Computed values

We ran transition-state theory on optB88-vdW//r2SCAN+rVV10 on the reaction O-H* + Mo(C6H6)2 → O-Mo(C6H6)(C6H6·H)* on TiN(111) with a full monolayer of O at the next-layer N lattice sites and 1/3 ML H bonded to O (cell footprint 0.93 nm², gas pressure set to 10 Pa) (remark: r2SCAN+rVV10 missed its lab check on sticking probabilities; a lower path may exist; a structure isn't fully relaxed; the path was followed in a higher electronic state; the product can fall back, so it assumes a further step that takes 1 s; with estimated vibrations) and found that its lg(r_net / s⁻¹) per site, competing pathways excluded, T = 150 °C is -12.2, its lg(r_net / s⁻¹) per site, competing pathways excluded, T = 250 °C is -12.1, its lg(r_net / s⁻¹) per site, competing pathways excluded, T = 350 °C is -12.1 and its lg(r_net / s⁻¹) per site, competing pathways excluded, T = 450 °C is -12.1.